DFT results

- Mn$_{3}$RuSi [#129]: r2SCAN theoretical E$_{g}$ (N-filled) 0.00 eV